Calculated properties

We ran rev-vdW-DF2 on HCN adsorbed on W(110) and found that its smallest bond length between C of the adsorbate and W of the surface is 2.20 Å, its smallest bond length between N of the adsorbate and W of the surface is 2.01 Å, its intramolecular C–H bond length of the adsorbed species is 1.10 Å and its intramolecular C–N bond length of the adsorbed species is 1.39 Å.